hybrid DFT (HSE06) run on Rb2PbBr4 [Pbam, no. 55] finished: calculated energy band gap = 3.66 eV